| Formula | Case | Functional | Remark | Number of broken back bonds per cell |
|---|---|---|---|---|
| C54-TiSi2(001), restructured from the clean surface, after adsorbing 11.5 I per nm² | A = 1.57 nm² per surface cell | r²SCAN+rVV10 | a rebuilt layer, which a real surface needn't reach | 29 |
| Br-adsorbed Ir(100) (θ = 0.9 Br/nm², initially adsorbate-free surface) | A = 1.18 nm² per surface cell | r²SCAN+rVV10 | - | 0 |